DFT (r2SCAN) predicts that Y2TiIr4Ge3 in P-4m2 has a mean Bader charge on yttrium atoms of 1.81 e, a mean Bader charge on titanium atoms of 1.43 e, a mean Bader charge on iridium atoms of -1.36 e and a mean Bader charge on germanium atoms of 0.13 e. DFT (r2SCAN) predicts that orthorhombic CaPdGa2Ge in Imm2 has a mean Bader charge on calcium atoms of 1.40 e, a mean Bader charge on palladium atoms of -0.73 e, a mean Bader charge on gallium atoms of -0.02 e and a mean Bader charge on germanium atoms of -0.64 e. DFT (r2SCAN) predicts that LaAlH6 in R-3m has a mean Bader charge on lanthanum atoms of 1.91 e, a mean Bader charge on aluminum atoms of 2.36 e and a mean Bader charge on hydrogen atoms of -0.71 e. DFT (r2SCAN) gives Rh3Ga16 in Ccce a mean Bader charge on rhodium atoms of -1.00 e and a mean Bader charge on gallium atoms of 0.19 e.